Calculated properties

| Compound | Case | Theory | Calculated lowest direct bandgap [eV] |
|---|---|---|---|
| AsSbSe2Te | sheet | HSE06 | 1.383 |